{"formula": "oxygen vacancy near the HfO₂/Si(001) interface", "case": "6.5 Å into the amorphous HfO2 from interface 1, the upper (001) face of Si against HfO2, total charge 0, reaction: the O vacancy + H2 → 2 H on its cations", "xc": "r²SCAN+rVV10", "remark": "one path at one site in one model; the H2 is bound to the site; not checked against measurements", "FS energy referenced to the separated reactants, neutral site and gas-phase H₂ [eV]": -1.40}